formula & system & theory & remark & result \\
\hline
hydroxylated α-cristobalite SiO$_2$(101) with 4.9 single silanols per nm² & reaction O-MoCl4* + MeOH → O-MoCl3(OMe)* + HCl (co-reactant's ligand exchange; following O-H* + MoCl5 → O-MoCl4* + HCl; the grafted Mo is bonded to one O of the surface), 1.63 nm² cell & transition-state theory on HSE06-D3(BJ)//r2SCAN+rVV10 with a ωB97M-V cluster correction & r2SCAN+rVV10 missed its lab check on barriers; the products lie above the transition state; the saddle may be that of another motion & log10 of the rate constant of crossing the barrier in s⁻¹ (from the adsorbed state, 400 °C) 6.8 \\
H/Si(001)-(2×1), H-covered everywhere but the reaction site & reaction SiH3Cl(g) → SiH3* + Cl* (dissociative adsorption) at the two atoms of one dimer (bare Ge and bare Ge), 2.36 nm² cell & transition-state theory on HSE06-D3(BJ)//r2SCAN+rVV10 & r2SCAN+rVV10 missed its lab check on barriers & log10 of the rate constant of crossing the barrier in s⁻¹ (from the adsorbed state, 800 °C) 10.1; log10 of the rate constant of crossing the barrier in s⁻¹ (from the adsorbed state, 1000 °C) 10.3 \\
bare Si(100), with buckled dimers (p(2×2)) & etch step (*Si)2(*SiCl)SiCl → (*Si)2SiCl2 + *Si (Cl moving from its neighbour; once the site has reacted with 1 Cl2), 1.18 nm² cell & transition-state theory on RPBE//r2SCAN+rVV10 & r2SCAN+rVV10 missed its lab check on barriers & log10 of the rate constant of crossing the barrier in s⁻¹ (25 °C) -17.8; log10 of the rate constant of crossing the barrier in s⁻¹ (250 °C) -4.6; log10 of the rate constant of crossing the barrier in s⁻¹ (600 °C) 2.4 \\
β-Si3N4(0001) with 6.0 NH2 and 6.0 NH per nm² & reaction N-Ta(NtBu)(NEt2)2* + NH3 → N-Ta(NtBu)(NH2)(NEt2)* + HNEt2 (co-reactant's ligand exchange; following N-H* + Ta(NtBu)(NEt2)3 → N-Ta(NtBu)(NEt2)2* + HNEt2; the grafted Ta is bonded to one NH of the surface), 1.50 nm² cell & transition-state theory on r2SCAN+rVV10 & this method missed its lab check on barriers & log10 of the rate constant of crossing the barrier in s⁻¹ (from the adsorbed state, 300 °C) 5.4; log10 of the rate constant of crossing the barrier in s⁻¹ (from the adsorbed state, 400 °C) 6.5 \\
otherwise bare GaN(10$\bar{1}$0) & reaction CH3* + H* → CH4(g) (recombinative desorption) at two bonded surface atoms (Sc-CH3 and N-H), 1.32 nm² cell & transition-state theory on rev-vdW-DF2//r2SCAN+rVV10 & r2SCAN+rVV10 missed its lab check on barriers & log10 of the rate constant of crossing the barrier in s⁻¹ (700 °C) 8.1; log10 of the rate constant of crossing the barrier in s⁻¹ (900 °C) 8.8; log10 of the rate constant of crossing the barrier in s⁻¹ (1100 °C) 9.3 \\